{"formula": "La3IrPd", "sg": "P-1", "xc": "DFT (r2SCAN)", "mean Bader charge (La) [e]": 1.14, "mean Bader charge (Ir) [e]": -1.90, "mean Bader charge (Pd) [e]": -1.51}
{"formula": "KAgY2F8", "sg": "Pmmm, no. 47", "xc": "DFT (r2SCAN)", "mean Bader charge (K) [e]": 0.89, "mean Bader charge (Ag) [e]": 0.81, "mean Bader charge (Y) [e]": 2.42, "mean Bader charge (F) [e]": -0.82}
{"formula": "KLiPaS3", "sg": "Cmcm", "xc": "DFT (r2SCAN)", "mean Bader charge (K) [e]": 0.85, "mean Bader charge (Li) [e]": 0.87, "mean Bader charge (Pa) [e]": 2.23, "mean Bader charge (S) [e]": -1.31}
{"formula": "AgGeTe3", "sg": "Cc, no. 9", "xc": "r²SCAN+rVV10", "mean Bader charge (Ag) [e]": 0.14, "mean Bader charge (Ge) [e]": 0.40, "mean Bader charge (Te) [e]": -0.18}
{"formula": "MnPd15Au4", "sg": "P4/mmm, no. 123", "xc": "DFT (r2SCAN)", "mean Bader charge (Mn) [e]": 0.98, "mean Bader charge (Pd) [e]": -0.02, "mean Bader charge (Au) [e]": -0.16}
{"formula": "SrYNiSe3", "sg": "C2/m, no. 12", "xc": "DFT (r2SCAN)", "mean Bader charge (Sr) [e]": 1.53, "mean Bader charge (Y) [e]": 1.92, "mean Bader charge (Ni) [e]": 0.29, "mean Bader charge (Se) [e]": -1.25}
{"formula": "LaAu4Ga2Al", "sg": "R-3m, no. 166", "xc": "DFT (r2SCAN)", "mean Bader charge (La) [e]": 1.65, "mean Bader charge (Au) [e]": -1.10, "mean Bader charge (Ga) [e]": 0.40, "mean Bader charge (Al) [e]": 1.96}
{"formula": "TlAgI2", "sg": "I4/mcm", "xc": "r²SCAN+rVV10", "mean Bader charge (Tl) [e]": 0.61, "mean Bader charge (Ag) [e]": 0.34, "mean Bader charge (I) [e]": -0.47}
{"formula": "RhIrPd", "sg": "P-3m1, no. 164", "xc": "DFT (r2SCAN)", "mean Bader charge (Rh) [e]": 0.06, "mean Bader charge (Ir) [e]": -0.01, "mean Bader charge (Pd) [e]": -0.05}
{"formula": "C16H10HgN4O2", "sg": "P-1", "xc": "r²SCAN+rVV10", "mean Bader charge (Hg) [e]": 0.98, "mean Bader charge (C) [e]": 0.37, "mean Bader charge (O) [e]": -1.24, "mean Bader charge (N) [e]": -1.27, "mean Bader charge (H) [e]": 0.07}
{"formula": "Ba2CuAu6Ge", "sg": "R-3m, no. 166", "xc": "DFT (r2SCAN)", "mean Bader charge (Ba) [e]": 1.42, "mean Bader charge (Cu) [e]": 0.25, "mean Bader charge (Au) [e]": -0.60, "mean Bader charge (Ge) [e]": 0.50}
{"formula": "Y2Pt2Zn15", "sg": "R-3m", "xc": "DFT (r2SCAN)", "mean Bader charge (Y) [e]": 1.69, "mean Bader charge (Pt) [e]": -1.07, "mean Bader charge (Zn) [e]": -0.08}
{"formula": "NaCuCrSe3", "sg": "P21/m", "xc": "DFT (r2SCAN)", "mean Bader charge (Na) [e]": 0.87, "mean Bader charge (Cu) [e]": 0.39, "mean Bader charge (Cr) [e]": 1.25, "mean Bader charge (Se) [e]": -0.84}
{"formula": "ScHf2Zn3", "sg": "P4/mmm, no. 123", "xc": "DFT (r2SCAN)", "mean Bader charge (Sc) [e]": 1.43, "mean Bader charge (Hf) [e]": 1.06, "mean Bader charge (Zn) [e]": -1.18}
{"formula": "CuPdTe3", "sg": "P21/m", "xc": "r²SCAN+rVV10", "mean Bader charge (Cu) [e]": 0.21, "mean Bader charge (Pd) [e]": -0.15, "mean Bader charge (Te) [e]": -0.02}
{"formula": "LaIrZn2Al", "sg": "Imm2, no. 44", "xc": "DFT (r2SCAN)", "mean Bader charge (La) [e]": 1.56, "mean Bader charge (Ir) [e]": -2.22, "mean Bader charge (Zn) [e]": -0.33, "mean Bader charge (Al) [e]": 1.32}
{"formula": "RhSn2", "sg": "Cmce, no. 64", "xc": "DFT (r2SCAN)", "mean Bader charge (Rh) [e]": -0.88, "mean Bader charge (Sn) [e]": 0.44}
{"formula": "SrZn5Ga7", "sg": "Imm2, no. 44", "xc": "DFT (r2SCAN)", "mean Bader charge (Sr) [e]": 1.32, "mean Bader charge (Zn) [e]": -0.04, "mean Bader charge (Ga) [e]": -0.16}
{"formula": "C11H8BrN3O", "sg": "P-1, no. 2", "xc": "r²SCAN+rVV10", "mean Bader charge (C) [e]": 0.37, "mean Bader charge (H) [e]": 0.14, "mean Bader charge (O) [e]": -1.23, "mean Bader charge (N) [e]": -1.30, "mean Bader charge (Br) [e]": -0.08}
{"formula": "Y2Pd3Ga5", "sg": "Cmc21, no. 36", "xc": "DFT (r2SCAN)", "mean Bader charge (Y) [e]": 1.69, "mean Bader charge (Pd) [e]": -1.14, "mean Bader charge (Ga) [e]": 0.01}
{"formula": "Y6AsTe2Se3", "sg": "C2/m, no. 12", "xc": "r²SCAN+rVV10", "mean Bader charge (Y) [e]": 1.67, "mean Bader charge (As) [e]": -2.09, "mean Bader charge (Te) [e]": -1.46, "mean Bader charge (Se) [e]": -1.67}
{"formula": "RbInI2", "sg": "R-3m, no. 166", "xc": "r²SCAN+rVV10", "mean Bader charge (Rb) [e]": 0.81, "mean Bader charge (In) [e]": 0.64, "mean Bader charge (I) [e]": -0.73}
{"formula": "La6Rh2Ir", "sg": "P21/c, no. 14", "xc": "DFT (r2SCAN)", "mean Bader charge (La) [e]": 0.97, "mean Bader charge (Rh) [e]": -1.91, "mean Bader charge (Ir) [e]": -1.99}
{"formula": "PbGe5Br12", "sg": "C2/m", "xc": "r²SCAN+rVV10", "mean Bader charge (Pb) [e]": 1.17, "mean Bader charge (Ge) [e]": 0.99, "mean Bader charge (Br) [e]": -0.51}
{"formula": "Nb15Ru", "sg": "Pm-3m, no. 221", "xc": "DFT (r2SCAN)", "mean Bader charge (Nb) [e]": 0.10, "mean Bader charge (Ru) [e]": -1.45}
{"formula": "Rb2VS3", "sg": "C2/m", "xc": "r²SCAN+rVV10", "mean Bader charge (Rb) [e]": 0.83, "mean Bader charge (V) [e]": 1.50, "mean Bader charge (S) [e]": -1.05}
{"formula": "CsLuCr2O8", "sg": "P-3m1, no. 164", "xc": "DFT (r2SCAN)", "mean Bader charge (Cs) [e]": 0.93, "mean Bader charge (Lu) [e]": 2.31, "mean Bader charge (Cr) [e]": 2.22, "mean Bader charge (O) [e]": -0.96}
{"formula": "TiNiRhGe", "sg": "I-4m2, no. 119", "xc": "DFT (r2SCAN)", "mean Bader charge (Ti) [e]": 1.44, "mean Bader charge (Ni) [e]": -0.26, "mean Bader charge (Rh) [e]": -0.94, "mean Bader charge (Ge) [e]": -0.24}
{"formula": "Sr5Ca2Mg", "sg": "Pbam", "xc": "DFT (r2SCAN)", "mean Bader charge (Sr) [e]": 0.82, "mean Bader charge (Ca) [e]": -1.02, "mean Bader charge (Mg) [e]": -2.08}
{"formula": "LaZn3Si2", "sg": "C2/m, no. 12", "xc": "DFT (r2SCAN)", "mean Bader charge (La) [e]": 1.44, "mean Bader charge (Zn) [e]": 0.00, "mean Bader charge (Si) [e]": -0.73}
{"formula": "TlAgBeF4", "sg": "P21/m, no. 11", "xc": "DFT (r2SCAN)", "mean Bader charge (Tl) [e]": 0.89, "mean Bader charge (Ag) [e]": 0.76, "mean Bader charge (Be) [e]": 1.78, "mean Bader charge (F) [e]": -0.86}
{"formula": "Fe3PdP2", "sg": "Pmc21", "xc": "DFT (r2SCAN)", "mean Bader charge (Fe) [e]": 0.45, "mean Bader charge (Pd) [e]": -0.09, "mean Bader charge (P) [e]": -0.63}